Crystal  System  Theory  Remark  Result
a free-standing (100) film of 2 cation layers cut from cubic (Fm-3m) ZrO2  bare, held to its symmetry  r²SCAN+rVV10  not checked against measurements; keeps its phase only while its symmetry is held; the k-mesh can miss a band edge  IP (average of both sides) 7.26 eV; mean of the top- and bottom-surface EAs 5.96 eV; theoretical bandgap (counting any surface states) 1.30 eV
vacuum-separated HfO$_{2}$ (101) slab containing 3 cation planes and constructed from the tetragonal structure (space group P42/nmc)  indexed on a 3.6 × 3.6 × 5.2 Å cell, with 4 H2O taken up on each face per 45 Å² cell  r²SCAN+rVV10  the same calculation in HSE06 missed its lab check; it may have no barrier to the lower form; sensitive to the arrangement of H; only metastable; the k-mesh can miss a band edge  bulk-referenced ionization potential (average of the two surfaces) 5.75 eV
vacuum-separated Hf$_{0.5}$Zr$_{0.5}$O$_{2}$ (001) slab containing 3 cation planes and constructed from the non-centrosymmetric orthorhombic structure (space group Pca2_1)  polar axis c, Hf and Zr in alternate planes, with 1 × (OH⁻ added on the positive face and H⁺ added on the negative face) per 26 Å² cell  one-shot HSE06 on r²SCAN+rVV10 orbitals and geometries  not checked against measurements; sensitive to the arrangement of H; the k-mesh can miss a band edge  ionization energy at the positive polar face 6.99 eV; E$_{vac}$ − E$_{VBM}$ at the negative polar surface 7.27 eV; EA of the positively polarized surface 2.12 eV; electron affinity (negative polarization face) 2.41 eV; theoretical bandgap (counting any surface states) 4.86 eV
I41/amd TiO$_{2}$ (anatase) as a freestanding (001) slab 3 cation layers thick  bare  r²SCAN+rVV10  not checked against measurements; the k-mesh can miss a band edge  IP (average of both sides) 6.83 eV; mean of the top- and bottom-surface EAs 4.30 eV; theoretical bandgap (counting any surface states) 2.54 eV